We ran r2SCAN+rVV10 on Hg₄Se₃S [#31] and found that its enthalpy of formation is -0.22 eV per atom.
When HfCo₇ [#123] is calculated with DFT-r2SCAN, the enthalpy of formation is -0.05 eV per atom.
We ran DFT-HSE06 on CaScInO₄ [#62] and found that its enthalpy of formation is -2.79 eV per atom.
When OsTe₃ [#58] is calculated with r2SCAN+rVV10, the enthalpy of formation is -0.04 eV per atom.
We ran r2SCAN+rVV10 on InPSe₂S₂ [#12] and found that its enthalpy of formation is -0.39 eV per atom.
We ran DFT-r2SCAN on SrLa7Ni4Se8S8 [Cm] and found that its enthalpy of formation is -1.80 eV per atom.
When Mg₄HfW₂O₁₂ [#148] is calculated with DFT-r2SCAN, the enthalpy of formation is -2.87 eV per atom.
As measured, Na3PO4 (tetragonal, P-421c) has a formation enthalpy of -1917 kJ/mol (298 K). We ran DFT-r2SCAN on Na3PO4 [Pmn21] and found that its enthalpy of formation is -2.36 eV per atom.
When Ta₂Mo₂C₃ [#12] is calculated with DFT-r2SCAN, the enthalpy of formation is -0.41 eV per atom.
We ran DFT-HSE06 on In₂AsP [#31] and found that its enthalpy of formation is -0.34 eV per atom.
When Zr₂TiIr₃BiSb₂ [#119] is calculated with DFT-r2SCAN, the enthalpy of formation is -0.92 eV per atom.
We ran r2SCAN+rVV10 on RbSnCl3 [Pnma] and found that its enthalpy of formation is -1.69 eV per atom.
We ran DFT-HSE06 on CsZnGaSb2 [I-4m2] and found that its enthalpy of formation is -0.35 eV per atom.
We ran r2SCAN+U+rVV10 on LuCuO₃ [#185] and found that its enthalpy of formation is -2.25 eV per atom.
When huntite-type yttrium gallium borate is calculated with r2SCAN+rVV10, the enthalpy of formation is -2.65 eV per atom.
When TmOs2 [P63/mmc] is calculated with DFT-r2SCAN, the enthalpy of formation is -0.43 eV per atom.